DFT results

formula, space group, case, theory, result
Pt3Ru7, Amm2, +1.2% strain applied along the [001] axis, LDA, average DOS within approximately ±0.2 eV of the Fermi level 1.023 states/eV per atom
ordered Zr0.5Ti0.5Si, Pmc21, -, r²SCAN, average DOS within approximately ±0.2 eV of the Fermi level 0.256 states/eV per atom
CTiZr2, P63/mmc, "(0001) biaxial strain, ε = +0.8%", LDA, average DOS within approximately ±0.2 eV of the Fermi level 0.639 states/eV per atom
ordered Pd2Si0.5Ge0.5, P-6m2, constrained to the Co4SiGe lattice, PBEsol, average DOS within approximately ±0.2 eV of the Fermi level 0.311 states/eV per atom
As2Au2Sr, P4/nmm, -, PBEsol, average DOS within approximately ±0.2 eV of the Fermi level 0.373 states/eV per atom
MoN2Ti3, Imm2, -0.75% strain applied along the [010] axis, MS2, average DOS within approximately ±0.2 eV of the Fermi level 0.656 states/eV per atom
P2Ru2Y, I4/mmm, -, LAK, average DOS within approximately ±0.2 eV of the Fermi level 0.350 states/eV per atom
ordered Hf0.5Zr0.5N, P-6m2, "(11-20) biaxial strain, ε = +1.5%", PBE, average DOS within approximately ±0.2 eV of the Fermi level 0.286 states/eV per atom; elastic strain energy 8.773 meV/atom; mean in-plane stress σ∥ (positive = tensile) 7.840 GPa